Computed values

| Crystal | Symmetry | Case | Theory | Computed band gap [eV] | expt. |
|---|---|---|---|---|---|
| BiTeU | P4/nmm | - | HSE06 | 0.00 | - |
| PdRhAl4 | P4/nmm | 2 + 2 superlattice | HSE06 | 0.00 | - |
| Ag<sub>4</sub>GaIn | Amm2 | 1 + 1 superlattice | r²SCAN+SOC | 0.00 | - |
| Sc<sub>2</sub>Se<sub>3</sub> | - | 2D slab, two layers, parallel, Se over a deeper Se | HSE06+D3 | 2.29 | - |
| AlNi<sub>2</sub>Sn<sub>2</sub> | P-3m1 | - | vdW-DF2 | 0.00 | - |
| GaNb<sub>3</sub>PtTa<sub>3</sub> | R3 | 1 + 1 superlattice | PBEsol | 0.00 | - |
| AlGaNb<sub>2</sub>Ta<sub>2</sub> | P-3m1 | 2 + 2 superlattice | r²SCAN+rVV10 | 0.00 | - |
| MnP-type RhSi | - | - | r2SCAN | 0.00 | - |
| PbPdPtYb | P4/mmm | 2 + 2 superlattice | rVV10+SOC | 0.00 | - |
| tetragonal SrAlBi2 | P4/mmm | - | r²SCAN+D4 | 0.00 | - |
| GaGe<sub>2</sub>Y | P4/mmm | - | PBEsol | 0.00 | - |
| CdHgSe<sub>2</sub> | P-4m2 | 2 + 2 superlattice | SCAN | 0.00 | - |
| Ag<sub>2</sub>FeHfZn<sub>2</sub> | P-4m2 | 2 + 2 superlattice | PBEsol | 0.00 | - |
| Ca<sub>2</sub>GaPd<sub>2</sub> | Fdd2 | - | HSEsol | 0.00 | - |
| tiemannite (HgSe) | - | - | SG4 | 0.00 | band gap 0.0 eV (zero-gap material) |
| BaMgO<sub>4</sub> | C2 | - | DD-r²SCANH | 5.32 | - |
| Hf2MnNi2 | Immm | - | PBEsol+DMFT | 0.00 | - |
| NbTiMoCo | P4mm | - | r²SCAN-L | 0.00 | - |
| La2Y2Mg2AlGa | Pma2 | 2 + 2 superlattice | TASK | 0.00 | - |
| Rb2AlGaS4 | C2 | 1 + 1 superlattice | HSE06 | 4.08 | - |
| AsCu<sub>3</sub>KPRb<sub>2</sub> | R3m | - | r2SCAN | 1.60 | - |
| GeO<sub>4</sub>Sn | Cmmm | - | r2SCAN | 1.77 | - |
| Ag<sub>2</sub>GeSiY<sub>2</sub> | P-6m2 | 1 + 1 superlattice | PBEsol | 0.00 | - |
| La2Pd2Ga4SiGe | Pmm2 | 1 + 1 superlattice | r2SCAN | 0.00 | - |